Simulation summary

H-decorated V_O near the interface of SiO2 on the polar faces of 4H-polytype SiC, d = 3.1 Å into a-SiO2 from interface 1, 4H-SiC(0001) Si face / a-SiO2 / TASK (remark: one site in one model; a metastable level in HSE06; the passivant doesn't stay bonded at the defect; the same calculation in HSE06 missed its lab check) / transition level above valence band of 4H-SiC (+3/+2) 0.24 eV
O at an interstitial site near the interface between (0001)-oriented 4H-SiC and its Al2O3 overlayer, 0.4 Å into the amorphous Al2O3 from interface 2, the C face, (000-1), of 4H-SiC against Al2O3, bonded to 1 C + 2 Si at charge +2, bonded to 1 Al + 1 C at charge -2 / HSE06 (remark: one site in one model; its depth differs with its charge; this method missed its lab check) / transition level above valence band of 4H-SiC (+2/0) 0.21 eV / transition level below conduction band of 4H-SiC (+2/0) 2.93 eV / transition level above valence band of amorphous Al2O3 (+2/0) 2.61 eV / transition level below conduction band of amorphous Al2O3 (+2/0) 2.82 eV